DFT results

We ran harmonic transition-state theory on rev-vdW-DF2 on Cl transfer from TiCpCl3* to AlCl3* giving TiCpCl2* and AlCl4* on Al-terminated γ-TiAl(110) (remark: this method missed its lab check on barriers; DFT didn't follow the whole path; further bonds break past the saddle) and found that its log10 of the forward rate constant in s⁻¹ at 200 °C, per site at unit coverages is 8.9, its log10 of the forward rate constant in s⁻¹ at 300 °C, per site at unit coverages is 9.3, its log10 of the forward rate constant in s⁻¹ at 400 °C, per site at unit coverages is 9.5 and its log10 of the site-normalized backward rate constant in s⁻¹ at unit coverages, 300 °C is 5.5.